Calculated properties

r2SCAN ΔSCF on r2SCAN+rVV10 geometries gives a surface O atom (bonded to Si; accepting an H bond from O; 0.1 Å above the adsorbate-free surface's top heavy atom) beside reacted 1,3-dimethylimidazol-2-ylidene (turned into C5H9N2 (with H from the slab, with no bond to the surface)) on Si(100)-(2×1), with one OH and one H on each dimer, and every OH on the same side of the row (coverage 0.85 per nm²) (remark: other products may be lower) an O 1s core-level binding energy (CLBE, from the surface's pre-adsorption vacuum level, aligned to one measured peak) of 533.46 eV. DFT (r2SCAN) predicts that an In atom (bonded to 5 O; 3.83 Å from the defect) at an O vacancy holding one H (charge +1; as H on metal; the missing O was bonded to 1 In, 1 Ga and 1 Zn; nearest metals Ga at 1.8 Å, In at 2.1 Å, Zn at 2.4 Å, In at 3.2 Å and Zn at 3.3 Å) in amorphous InGaZnO_x (In/Ga/Zn molar ratio 4/2/3) (remark: such values missed their lab check, which had only other elements; a learned potential made the glass) has an indium-115 quadrupolar coupling C_Q of 212 MHz and an electric field gradient asymmetry parameter of 0.77. DFT-PBEsol predicts that the band of the Zr-F stretch of F bonded to Zr (6 modes per cell) on fluorinated monoclinic ZrO2(-111), with 18.0 F per nm² (cell area 1.3 nm²) (remark: not checked against measurements; rough, from few k-points) has an IR band intensity per simulation cell (sum over both field directions parallel to the surface) of 430 km/mol. DFT (LDA) gives HfO2:Ti (Pca2₁, Ti on 6.25% of cation sites) (ε = -1% (biaxial), (111) film, Hf30Ti2O64 SQS supercell, uniform P reversal, oxygen moving across the cation planes via a Pbcm structure) (remark: the same calculation in r2SCAN+rVV10 missed its lab check; real films switch at far lower fields) a forward intrinsic coercive field (maximum-slope estimate from the switching path) of 18.3 MV/cm and a homogeneous-switching coercive field from the path's steepest slope, backward of 18.2 MV/cm. RPBE//rev-vdW-DF2 gives the decomposition CH3N(CH)CCHN(CH2)CH2* → CH3N(C)CCHN(CH2)CH2* + H* over Ni-terminated δ-Ni2Si(100), indexed with b < a < c (remark: not checked against measurements) a ΔEr (each adsorbed species calculated separately) of 0.57 eV. DFT (r2SCAN) gives an O atom (neighbours Zn at 1.92 Å (which has 5 O), Zn at 1.97 Å (4 O), In at 2.02 Å (5 O); 3.97 Å from the defect) at an O vacancy holding one H (charge -1; as H on metal; the missing O was bonded to 1 In, 1 Ga and 1 Zn; nearest metals Zn at 1.5 Å, Ga at 2.0 Å, In at 2.8 Å, In at 3.2 Å and Ga at 3.3 Å) in amorphous InGaZnO4 generated with a cooling rate of 270 K/ps (remark: not checked against measurements; a learned potential made the glass; it may ionize in a larger cell; metals trap two of the electrons, and in HSE06 such forms are almost never as stable as charge +1; without the cell's charged background, about 0.2 eV higher per unit of positive charge; with the core hole its sign may differ) an initial-state O 1s core-level binding energy shift relative to the O average in the defect-free film of -0.57 eV and an O 1s binding energy shift in the initial-state approximation, relative to the same atom without the defect of -0.82 eV. DFT (r2SCAN) predicts that an O atom (bonded to 1 In, 2 Ga and 1 Zn; to 2 Ga and 1 Zn without the defect; 3.94 Å from the defect) at interstitial H (charge -1; as a hydroxyl; nearest metals Zn at 2.3 Å, In at 2.5 Å, Zn at 2.5 Å, In at 2.6 Å and Ga at 2.7 Å) in amorphous InGaZnO_x (In/Ga/Zn molar ratio 2/1/2) (remark: not checked against measurements; a learned potential made the glass; it may ionize in a larger cell; metals trap two of the electrons, and in HSE06 such forms are almost never as stable as charge +1; includes a lasting rearrangement of the glass; without the cell's charged background, about 0.2 eV higher per unit of positive charge; with the core hole its sign may differ) has an initial-state O 1s core-level binding energy shift relative to the O average in the defect-free film of 0.21 eV and an O 1s binding energy shift in the initial-state approximation, relative to the same atom without the defect of 0.10 eV. B2GP-PLYP-D3(BJ)//ωB97X-D3(BJ) gives the gas-phase dissociative electron attachment e⁻ + Rh(EtCp)2 → Rh(EtCp) + EtCp⁻ (remark: not checked against measurements) a thermochemical threshold at 0 K of 2.53 eV. DFT (r2SCAN) gives a Ga atom (neighbours O at 1.84, 1.84 and 1.87 Å; nearest metal Zn at 2.79 Å; 1.93 Å from the defect) with the most spin in its sphere at an O vacancy holding one H (charge 0; as H on metal; the missing O was bonded to 2 Ga and 1 Zn; nearest metals Zn at 1.4 Å, Ga at 1.9 Å, Ga at 2.3 Å, Zn at 3.1 Å and Zn at 3.7 Å) in amorphous In-Ga-Zn oxide (In:Ga:Zn = 1:3:2) (remark: not checked against measurements; a learned potential made the glass; this method's Ga and In couplings were 30 to 70% too small in two measured radicals; the isotropic part lacks core polarization; this form is never the stable one in HSE06) a ⁶⁹Ga isotropic HFC constant of 1335 MHz, a smallest-magnitude ⁶⁹Ga A-tensor principal value of 1263 MHz, a ⁶⁹Ga hyperfine coupling Ayy (intermediate-magnitude principal value) of 1266 MHz and a largest-magnitude principal component of the gallium-69 hyperfine interaction of 1475 MHz. ωB97M-V//ωB97X-D3(BJ) predicts that the reaction GeH2Cl2(g) + e⁻ → GeH2Cl⁻(g) + Cl(g) (remark: not checked against measurements) has a thermochemical threshold at 0 K of 1.73 eV. HSE06 ΔSCF on r2SCAN+rVV10 geometries predicts that a surface Hf atom (bonded to 6 O, and to N of the adsorbate; 3.3 Å below the adsorbate-free surface's top heavy atom) beside intact adsorbed N2O on amorphous HfO2 with 6.7 OH groups/nm² (adsorbed at a surface density of 0.84 × 10¹⁴ per cm²) (remark: its lab check passed, but had no case like this; one small patch, and a learned potential made the glass; less sure for a transition metal in a compound) has a ΔBE(Hf 4f7/2) vs. the substrate peak of 0.35 eV. DFT (r2SCAN) gives a C-on-Si substitution neighboring a P-on-Si substitution (C_Si–P_Si) in quartz (SiO2) [#154] (charge +1, atom: P with 4 O at 1.47 to 1.58 Å, part of the defect) a net Bader charge on P in the ground state of 3.76 e. r2SCAN+rVV10 predicts that the reaction [C5H7O2]* + MoO2Br2 → Br* + [C5H7O2]MoO2Br at a full inhibitor layer of acetylacetone (enol) (bound by Hacac + NH2* → C5H7O2* + NH3; 3.4 per nm²) on amorphous Si3N4 surface with 4.3 NH2 nm⁻² and 4.3 NH nm⁻² (1.16 nm² supercell) (remark: one patch of a glass that a learned potential made; the slab has a lower form) has a net Bader charge of the reacting Si atom at the TS of 2.99 e, a net Bader charge of the reacting O atom at the TS of -1.21 e, a net Bader charge of the reacting Mo atom at the TS of 2.33 e and a net Bader charge of the reacting Br atom at the TS of -0.48 e. r2SCAN+rVV10//rev-vdW-DF2 gives the MoBr4 + Al → MoBr3 + AlBr reaction with all species adsorbed on Mo(110) (remark: the same calculation in rev-vdW-DF2 missed its lab check; close to its periodic image, so may depend on the cell's size; a reactant or product has no intact minimum; further bonds break past the saddle) an energy barrier measured from the isolated adsorbed reactants of 0.52 eV. harmonic transition-state theory on optB88-vdW//rev-vdW-DF2 gives the reaction CH3C(O)CHC(O)CH2O* → CH3C(O)CHC(CH2)O* + O* on Cu(111) (remark: the same calculation in rev-vdW-DF2 missed its lab check on barriers) a 200 °C forward rate constant, log10(k/s⁻¹) of 3.4, a 300 °C forward rate constant, log10(k/s⁻¹) of 5.1, a 400 °C forward rate constant, log10(k/s⁻¹) of 6.2 and a base-10 logarithm of the per-site reverse rate constant in s⁻¹ at 300 °C and unit coverages of 6.5. ωB97M-V//r2SCAN+rVV10 predicts that the reaction Ga* + 3 F* + 2 Sn(acac)2(g) → Ga vacancy + GaF(acac)2(g) + 2 SnF(acac)(g) at a top Ga atom (originally bonded to 5 F) on amorphous GaF3 (1.39 nm² surface cell) (remark: r2SCAN+rVV10 missed its lab check on which materials etch; one site of one small amorphous model) has a net reaction energy per atom removed of 1.51 eV. PBE0-D3(BJ)/SMD//B3LYP-D4 gives the oxidative reaction between the HO2⁻ ion and the Si–H bond of SiH(SiH3)2–H (a molecular model of silicon) in aqueous medium (1 further explicit water, etchant at 1 mol/L, multistep oxidation) (remark: this method missed its lab check; with so few waters the separated reactants lie too high, so the etchant seems too reactive) a ΔG(separated reactants → reactant complex) at 25 °C of 30.1 kJ mol⁻¹, a Gibbs free energy of the intermediate (adduct) relative to the separated reactants at 25 °C of 13.6 kJ mol⁻¹, a Gibbs energy at 25 °C of the 2nd TS (forming bond H–O, breaking bonds Si–H and O–O) minus that of the separated reactants of 55.4 kJ mol⁻¹ and a ΔG of the product complex vs. separated reactants (25 °C) of -411.7 kJ mol⁻¹. LAK on r2SCAN geometries gives an O atom (neighbours Zn at 2.04 Å (which has 5 O), In at 2.10 Å (5 O), In at 2.15 Å (6 O); 3.18 Å from the defect) at an O vacancy (charge +1; the missing O was bonded to 2 In and 1 Zn; nearest metals Zn at 1.7 Å, In at 2.1 Å, In at 2.1 Å, Zn at 2.9 Å and Zn at 3.2 Å) in a-InZnO (In:Zn = 1:2) (remark: not checked against measurements; a learned potential made the glass; this form is never the stable one in HSE06) a ¹⁷O isotropic hyperfine coupling constant of -30.8 MHz, a smallest-magnitude principal component of the oxygen-17 hyperfine interaction of -18.2 MHz, a principal ¹⁷O hyperfine coupling constant of intermediate magnitude of -18.6 MHz and a largest-magnitude principal value of the ¹⁷O hyperfine tensor of -55.7 MHz. DFT-PBEsol gives anatase TiO2 co-doped with 1 Y and 1 P on Ti sites per 8 formula units (lowest-energy ordering found, mechanically free, monoclinic Cm, ideal anatase axes chosen so that a ≤ b) (remark: not checked against measurements; the anatase cell is partly reconstructed) a unit-cell edge length a of 3.525 angstrom, a cell parameter along the b axis of 3.766 angstrom, a unit-cell edge length c of 10.387 angstrom, a V_cell/Z of 34.18 Å3 and a largest departure of a unit-cell angle from 90° of 7.5 degrees. r2SCAN+rVV10//rev-vdW-DF2 predicts that the decomposition of adsorbed CHNH to adsorbed HCN and adsorbed H on the nitrogen-terminated (10-11) face of ε-TaN (remark: the same calculation in rev-vdW-DF2 missed its lab check) has an activation energy from the adsorbed reactant of 1.21 eV. transition-state theory on optB88-vdW//r2SCAN+rVV10 predicts that the reaction O-H* + MoCp2H2 → O-MoH2(C5H5)* + CpH (MoCp2H2 = bis(cyclopentadienyl)dihydridomolybdenum) at a full inhibitor layer of acetic acid (bound by AcOH + OH* → C2H3O2* + H2O; 5.4 per nm²), less one molecule per cell, on amorphous Al2O3 with 7.2 OH/nm² (10 Pa gas pressure, 1.11 nm² cell) (remark: not checked against measurements; a higher saddle may lie on the way; an unconfirmed saddle; one patch of a glass that a learned potential made; the reference layer relaxed to a lower form; the separated products may be too high; the slab has a lower form; with estimated vibrations) has a log10 of the site-normalized net reaction rate in s⁻¹ at 150 °C, with competing channels neglected of -34.5, a log10 of the site-normalized net reaction rate in s⁻¹ at 250 °C, with competing channels neglected of -28.1 and a log10 of the site-normalized net reaction rate in s⁻¹ at 350 °C, with competing channels neglected of -23.7. DFT (r2SCAN) predicts that an O vacancy with added N near the interface of orthorhombic Hf0.5Zr0.5O2(100) on amorphous SiO2 (0.7 Å into the orthorhombic Hf0.5Zr0.5O2 from interface 1) (remark: one site in one model; a metastable level in HSE06; the same calculation in HSE06 missed its lab check) has a Fermi energy, from the orthorhombic Hf0.5Zr0.5O2 VBM, at which charge states 0 and -1 are equally stable of 2.08 eV. DFT (r2SCAN) gives a Zn atom (bonded to 5 O at 1.95 to 2.23 Å) in amorphous In-Ga-Zn oxide (In:Ga:Zn = 1:3:6) (defect-free, quenched sample 2) (remark: such values missed their lab check; a learned potential made the glass) a C_Q(⁶⁷Zn) of 15.1 MHz and an electric field gradient asymmetry parameter of 0.61. DFT-PBEsol gives MgO:Sr (rock salt, 8 Sr_Mg in 16 f.u.) (single stress-free SQS, space group P1, pseudocubic axes a ≤ b ≤ c, single-domain response at 0 K and constant strain) (remark: not checked against measurements; r2SCAN+rVV10 misses the rise in permittivity seen in real (Be,Mg)O films) a large-signal εr (E ∥ b, ±1 MV/cm) of 15.9, a ΔPb at 1 MV/cm (stiffer polarity) of 1.30 μC/cm², an energy-storage density W at E = 1 MV/cm (E ∥ b, stiffer polarity) of 0.65 J/cm³, a ΔPb from 0 to 1 MV/cm (E ∥ b, softer sense) of 1.34 μC/cm² and a volumetric capacitive energy density at 1 MV cm⁻¹ along b, for the field sign giving the larger induced polarization of 0.67 J/cm³.